DFT results

Within r2SCAN, rhombohedral Ti3VRu [R3m] is found to have a vF (rms) of 2.39 10⁵ m/s, a plasma frequency along the a axis of 2.80 eV, an ωp,b of 2.80 eV and an ωp (E ∥ c) of 2.08 eV.
orthorhombic Ga9Sb13 [Amm2] was studied in r2SCAN+rVV10, where its crystallographic density Dx equals 5.57 g/cm^3, its formation energy with respect to competing phases equals 39 meV per atom and its E_coh equals 3.02 eV per atom.